Calculated properties

Within r2SCAN+rVV10, antipolar Pbca-HfO2 with 3.12% O-site vacancies that are not charge-compensated (clamping: polar-phase (111) plane at 0% biaxial strain, orientation: lowest in energy for this phase, cell: Hf32O62) (remark: not checked against measurements) is found to have a shortest pseudocubic lattice parameter of 4.999 angstrom, an intermediate pseudocubic lattice parameter of 5.027 angstrom and a longest pseudocubic axis of 5.224 angstrom. Within DFT-r2SCAN, polar orthorhombic (Pca21) ZrO2 with Lu on 6.25% of the cation sites and compensating vacancies on 1.56% of the O sites (in-plane lattice fixed to the polar phase's (001) plane at -2% biaxial strain, most stable orientation of this phase, one Zr30Lu2O63 special quasirandom structure) (remark: not checked against measurements) is found to have a shortest pseudocubic lattice parameter of 4.981 angstrom, an intermediate pseudocubic lattice parameter of 5.183 angstrom and a longest pseudocubic axis of 5.313 angstrom. m-ZrO2 (P21/c) with 1.56% S on the anion sublattice (Zr32O63S supercell, cell shape and volume relaxed to zero stress) was studied in r2SCAN+rVV10 (remark: not checked against measurements), where its shortest pseudocubic lattice parameter equals 5.131 angstrom, its intermediate pseudocubic lattice parameter equals 5.254 angstrom and its longest pseudocubic axis equals 5.267 angstrom. antipolar orthorhombic Pbca HfO2 with cation fractions of 3.12% strontium and 6.25% tantalum (relaxed lattice parameters and positions (zero stress), one Hf29Ta2SrO64 SQS, no configurational averaging) was studied in DFT-r2SCAN (remark: not checked against measurements), where its shortest pseudocubic lattice parameter equals 5.015 angstrom, its intermediate pseudocubic lattice parameter equals 5.074 angstrom and its longest pseudocubic axis equals 5.236 angstrom.